## an O vacancy holding one H in amorphous In-Ga-Zn oxide (In:Ga:Zn = 2:3:1), charge -1, with H bonded to In at 1.75 Å, Ga at 1.86 Å, and 2.34 Å from the nearest O
DFT-r2SCAN results
remark: a learned potential made the glass; this method's wavenumbers just missed their lab check
highest-frequency H vibrational mode (harmonic): 1754 cm^-1
net atomic charge of H from Bader analysis: -0.41 e

## MoSi₂, surface step with line direction [1-11] on the (110) plane, C11b structure, unreconstructed, one layer high, from the vicinal (4 3 -1) surface with terraces 13.7 Å wide, second lowest-energy edge termination in PBEsol at midway chemical potentials, whose least coordinated atom is Si with 5 neighbours, with 1 more Si atom per period than the crystal and its terraces would have
DFT-PBEsol results
reduction in step energy per period due to relaxation: 106 meV
total coordination deficit per step period relative to the terraces (r_cut = 3.13 Å): 4
periodicity L along the step direction: 4.52 Å
step height h: 2.26 Å

## gaseous VS2, name: vanadium disulfide
binary-encounter-Bethe (BEB) theory on Hartree-Fock orbitals with an ωB97M-V threshold results
remark: not checked against measurements; its ionization threshold is unsure; Hartree-Fock's electronic state may differ from DFT's
electron-impact total ionization cross section (TICS) at 70 eV: 10.6 Å²
electron-impact total ionization cross section (TICS) at 100 eV: 10.1 Å²
electron-impact total ionization cross section (TICS) at 200 eV: 7.81 Å²
electron-impact total ionization cross section (TICS) at 500 eV: 4.53 Å²
electron-impact total ionization cross section (TICS) at 1000 eV: 2.74 Å²

## dissociative electron attachment to gas-phase C₂F₅ yielding F⁻ and CF₃CF, parent molecule: pentafluoroethyl radical
r²SCAN-D4//ωB97X-D3(BJ) results
remark: not checked against measurements
thermodynamic threshold energy at 0 K: 1.86 eV

## an isolated pair of neutral Mg and Pd atoms, lowest electronic state found, classical scattering by the repulsive part of the potential, by centre-of-mass energy
scalar-relativistic CCSD(T) results
remark: not checked against measurements; less sure, as one determinant describes the pair poorly
transport cross section at 1000 eV: 1.05 Å²
transport cross section at 3000 eV: 0.503 Å²

## gaseous P2, name: diphosphorus
CCSD(T)//ωB97X-D3(BJ) results
remark: not checked against measurements
adiabatic ionization energy (AIE): 10.47 eV
electron affinity (vertical): 0.34 eV
adiabatic electron affinity: 0.56 eV
vertical photodetachment energy of the anion: 0.56 eV

## alpha-quartz SiO₂ (space group P3₂21), nitrogen replacing oxygen paired with boron replacing silicon, q = 0, S = 1, approximate C1 symmetry
DD-PBE0 on HSE06 geometries results
remark: such values missed their lab check; the ground state is unsure; HSE06, which gave the structure, may spread the hole too far; not corrected for spin contamination; values under 150 MHz may be the supercell's
spin-spin contribution to the zero-field splitting D: 52716 MHz
magnitude of the zero-field splitting parameter E (spin-spin contribution only): 147 MHz

## reaction Mo(N(CH3)2)3(NH3)* → Mo(N(CH3)2)2(NH3)* + N(CH3)2* on Mo/N-terminated β-Mo2N(001)
harmonic transition-state theory on RPBE//rev-vdW-DF2 results
200 °C forward rate constant, log10(k/s⁻¹): 11.9
300 °C forward rate constant, log10(k/s⁻¹): 12.1
400 °C forward rate constant, log10(k/s⁻¹): 12.2
log₁₀(k_−1/s⁻¹), reverse step, per site with θ = 1 for each reacting adsorbate, T = 300 °C: 2.0

## Si, cadmium at an interstitial site, charge +1, spin 1/2, about Td symmetry, nucleus: Si with 4 Si at 2.35 to 2.36 Å, 4.72 Å from the atom with the most spin, mean of 4 alike
r²SCAN on HSE06 geometries results
remark: this charge is never the stable one; probably depends on the cell's size
local spin population from Voronoi analysis: 0.003 electrons

## substitutional F at the O site in amorphous InGaZnO₄, fourfold O site in the pristine host with Ga at 1.92 Å and Zn at 1.94, 1.99 and 2.06 Å, E_F = E_C, ½F₂ and ½O₂ as references
DFT-HSE06 results
remark: a learned potential made the glass; not checked against measurements; one site in one model
E_form, charge state +1: -0.32 eV
E_form, charge state -1: 1.21 eV

## second transition state in the aqueous cleavage of the In-O bond of In(OH)2(H2O)-OZn(OH)(H2O)2 (a cluster model of an oxide of In, Ga, Zn or Sn, such as IGZO or ITO) by H3PO4, 3 further explicit waters, etchant at 1 mol/L, a path on which the metal first binds the new group; at this point: H transfer
ωB97M-V/SMD//B3LYP-D4 results
Wiberg bond index of the In–O bond to the leaving group: 0.28
intrinsic atomic orbital partial charge on the central indium atom: 1.57 e
net atomic charge of the leaving O from IAO population analysis: -0.85 e

## the gas-phase dissociative ionization e⁻ + W(iPr)F5 → W(iPr)F4⁺ + F + 2 e⁻
PBE0-D3(BJ)//ωB97X-D3(BJ) results
remark: not checked against measurements
thermodynamic threshold energy at 0 K: 12.15 eV

## an O vacancy near the interface of amorphous HfO2 on amorphous Al2O3, 0.1 Å into the amorphous Al2O3 from interface 1, total charge 0, reaction: the O vacancy + H2 → 2 H on its cations
DFT-r2SCAN results
remark: one path at one site in one model; may include a change elsewhere in the stack; only H's modes are counted, with one too many at the saddle; not checked against measurements
zero-point energy correction to the forward activation energy, with hydrogen: -0.056 eV
zero-point energy correction to the forward activation energy, with deuterium: -0.040 eV
ZPE correction to the reverse activation energy (H): -0.047 eV
zero-point contribution to the barrier of the back reaction with deuterium: -0.033 eV
ZPE correction to the reaction energy (H): -0.009 eV
zero-point energy contribution to ΔE of reaction, with deuterium: -0.006 eV

## single Nb atom on freestanding monolayer 1H-MoS₂ with one Mo and its six coordinating S atoms removed, adsorbed state, relaxed
r²SCAN+rVV10 results
atoms-in-molecules (AIM) charge on Nb: 1.15 e
Hirshfeld spin population of Nb, N↑ − N↓: 0.12 Bohr magnetons
total spin magnetic moment: 1 Bohr magnetons
shortest Nb–S interatomic distance: 2.47 Å
shortest Nb–Mo interatomic distance: 2.88 Å

## gas-phase dissociation BMe3(AsH3) → BMe2(AsH3) + CH3
CCSD(T)//ωB97X-D3(BJ) results
remark: not checked against measurements
BDE(0 K): 3.99 eV

## gas-phase dissociative ionization e⁻ + SiMe(OEt)2 → SiMe(OEt) + OEt⁺ (rearranged) + 2 e⁻
B2GP-PLYP-D3(BJ)//ωB97X-D3(BJ) results
remark: not checked against measurements
thermodynamic threshold energy at 0 K: 9.66 eV

## SiF3N(CH3)2 adsorbed on Si-terminated TaSi2(10-12)
rev-vdW-DF2 results
change in zero-point energy upon adsorption: 0.03 eV
net QTAIM charge on the adsorbate: 0.00 e
ΔΦ upon adsorption (1 adsorbate per 1.53 nm²): -0.50 eV
ω_max of the adsorbate (harmonic): 3022 cm^-1

## gas-phase dissociative ionization e⁻ + SnCl3(NHMe) → SnCl2(NHMe) + Cl⁺ + 2 e⁻
PBE0-D3(BJ)//ωB97X-D3(BJ) results
remark: not checked against measurements
thermodynamic threshold energy at 0 K: 16.40 eV

## SiH₄ adsorbed on the clean C54 TiSi₂(001) surface, associative (non-dissociative) adsorption at 0.64 nm⁻²
r²SCAN+rVV10 results
remark: not checked against measurements; the thin slab distorts; the surface is metastable, as it has a lower form
adsorption energy (negative if bound): -1.02 eV

## amorphous InGaZnO_x (In/Ga/Zn molar ratio 1/2/1), Zn atom (bonded to 5 O; 3.97 Å from the defect) at interstitial H (charge -1; as a hydroxyl; nearest metals Ga at 2.5 Å, Ga at 2.6 Å, Ga at 2.6 Å, Ga at 2.6 Å and In at 2.6 Å)
LAK on r²SCAN geometries results
remark: such values missed their lab check; a learned potential made the glass; metals trap two of the electrons, and in HSE06 such forms are almost never as stable as charge +1
zinc-67 quadrupolar coupling C_Q: 22.0 MHz

## single Sr atom on freestanding graphene with a V3 defect
RPBE on r²SCAN+rVV10 geometries results
remark: the same calculation in r2SCAN+rVV10 missed its lab check
E_sheet + E_free atom − E_sheet+atom at the most stable site: 3.60 eV
energy at the global minimum site vs. adatom on the pristine sheet: -3.24 eV

## a-Si₃N₄ with an areal density of 4.3 per nm² for NH₂ and 4.3 per nm² for NH, RuO4 adsorbed on a full inhibitor layer of HCOOH (bound by HCOOH + NH2* → CHO2* + NH3; 4.3 per nm²), slab cell with a surface area of 1.16 nm²
optB88-vdW//r²SCAN+rVV10 results
remark: not checked against measurements; one patch of a glass that a learned potential made; the slab has a lower form
molecular adsorption energy, E(surface + molecule) − E(surface) − E(molecule): -0.60 eV

## reaction Ru(Me-amd)* + O* → Ru* + CH3NC(CH3)(O)NCH3* on Ru(10-11), Me-amd: N,N'-dimethylacetamidinate
rev-vdW-DF2 results
remark: this method missed its lab check
activation barrier with respect to the separately adsorbed reactants: 2.28 eV

## clean ZrN(100), etch step HF(g) → F (on 1 Zr) + H (on 1 N) (HF splitting its H-F bond, starting over Zr and N), A = 1.36 nm² per surface cell
r²SCAN+rVV10 results
remark: not checked against measurements; its electronic state is in doubt
reaction energy from the separated reactants to the product: -1.76 eV

## amorphous HfO₂ with 6.7×10¹⁴ OH/cm², reaction O-[C4H12NSi]* + HfI4 → O-HfI3* + [C4H12NSi]I at a full inhibitor layer of bis(dimethylamino)dimethylsilane (bound by SiMe2(NMe2)2 + H* → SiC4H12N* + C2H7N; 1.7 per nm²), 1.19 nm² slab cell, gas phase at 10 Pa
transition-state theory on HSE06-D3(BJ)//r²SCAN+rVV10 results
remark: not checked against measurements; an unconfirmed saddle; one patch of a glass that a learned potential made; with estimated vibrations
log10[k(250 °C)/s⁻¹] for the adsorbed precursor state reacting: -6.0

## pristine (10-10)-oriented slab of wurtzite-phase ZnO, Cl atom (bonded to 2 Zn of the surface) of the adsorbed product of the step HfCl4 → HfCl3* + Cl*, coverage = 0.75/nm2
PBEsol ΔSCF on r²SCAN+rVV10 geometries results
remark: not checked against measurements; the product may have lower forms
Cl 2p3/2 core-level shift with respect to Hf-bound Cl in gaseous HfCl₄: -2.55 eV

## the reaction SiH2SiH2* → 2 SiH2* on Si-terminated Mo5Si3(110)
harmonic transition-state theory on optB88-vdW//rev-vdW-DF2 results
remark: the same calculation in rev-vdW-DF2 missed its lab check on barriers; the saddle has no imaginary mode on a rigid slab
200 °C forward rate constant, log10(k/s⁻¹): 8.9
300 °C forward rate constant, log10(k/s⁻¹): 9.5
400 °C forward rate constant, log10(k/s⁻¹): 9.9
log₁₀(k_−1/s⁻¹), reverse step, per site with θ = 1 for each reacting adsorbate, T = 300 °C: 7.6

## gas-phase reaction TeH(tBu) → TeH + tBu
ωB97M-V//PBE0-D3(BJ) results
remark: spin-orbit coupling is treated only roughly
enthalpy of bond dissociation at 298 K: 192.2 kJ mol⁻¹
Gibbs free energy of reaction at 298 K and 1 bar: 143 kJ mol⁻¹
Gibbs free energy of reaction at 500 K and 1 bar: 110 kJ mol⁻¹
Gibbs free energy of reaction at 700 K and 1 bar: 78 kJ mol⁻¹

## hexagonal Zr₄Al₃ (space group P6/mmm), off-center C on the Al site
RPBE results
remark: not checked against measurements
formation energy above that of the most favorable C site, at the Zr-rich extreme where the formation energy of a native defect falls to zero: 0.76 eV
formation energy above that of the most favorable C site, at the Al-rich extreme where the formation energy of a native defect falls to zero: 2.35 eV
defect formation energy relative to the lowest-energy C site, with chemical potentials halfway between their extremes: 1.56 eV

## Ca-alloyed BaTiO₃ perovskite with 7 Ca on the Ba sublattice per 8 formula units, one special quasirandom structure relaxed to zero stress, space group Pm, pseudocubic a ≤ b ≤ c
r²SCAN+rVV10 results
remark: this method missed its lab check; the cell is polar, so this may be a frozen ferroelectric's response
soft TO mode frequency for E ∥ a: 56 cm^-1
soft-mode frequency along the b axis: 56 cm^-1
c-axis soft-mode frequency: 56 cm^-1
soft-mode fraction of the ionic dielectric constant along a: 0.71
fraction of the b-axis ionic permittivity due to the soft mode: 0.35
soft-mode share of the c-axis lattice permittivity: 0.17

## Σ83 (735)[11-2] symmetric tilt grain boundary in diamond-cubic C
DFT-r2SCAN results
remark: not checked against measurements
γ_GB: 4.520 J/m²
grain-boundary free volume per unit area: 0.16 Å

## NiSi(010) (clean surface, Pnma indexing, b = shortest axis), Ga atom (bonded to 3 C, and to 2 Ni of the surface) of intact adsorbed GaMe3, coverage = 0.89/nm2
RPBE ΔSCF on r²SCAN+rVV10 geometries results
remark: its lab check passed, but had no case like this; the thin slab distorts; the surface is metastable, as it has a lower form; its calibration, in a metal, may not carry over; at best metastable, as a reacted form is lower
Fermi-referenced Ga 2p3/2 XPS binding energy calibrated to a single measured peak: 1116.15 eV